DFT results

Q: What does r2SCAN-D4//rev-vdW-DF2 give for gaseous CuC7H12N3 in the saturated vapor over solid Cu2(C7H12N3)2 (C7H12N3 has SMILES C1CN=C2[N-]CCCN2C1) (molecular crystal, space group P21/c, 2 formula units per primitive cell) (remark: the same calculation in rev-vdW-DF2 missed its lab check on differences between like compounds; melting and decomposition are ignored; this method overstates metal-organics' vapor pressures, on average over tenfold)?
A: The mole fraction in the saturated vapor at a total pressure of 1 Torr is 4.8e-15.

Q: What does rev-vdW-DF2 give for gaseous In2(C5H9O2)2(C4H9)4 in the saturated vapor over solid In2(C5H9O2)2(C4H9)4 (C5H9O2 has SMILES [O-]CC1CCCO1, C4H9 has SMILES [CH2-]C(C)C) (molecular crystal, space group P-1, 1 formula unit per primitive cell, hypothetical packing copied from the Al analogue) (remark: this method missed its lab check on differences between like compounds; melting and decomposition are ignored; this method overstates metal-organics' vapor pressures, on average over tenfold; this functional's sublimation energies depend on the pseudopotentials)?
A: The mole fraction in the saturated vapor at a total pressure of 1 Torr is 0.97.

Task: estimate the PBE0-D4//rev-vdW-DF2 result for gaseous Yb2(C5H5)4(NH2)2 in the saturated vapor over solid Yb2(C5H5)4(NH2)2 (molecular crystal, space group I222) (remark: the same calculation in rev-vdW-DF2 missed its lab check on differences between like compounds; melting and decomposition are ignored; this method overstates metal-organics' vapor pressures, on average over tenfold).
Answer: mole fraction in the saturated vapor at a total pressure of 1 Torr 1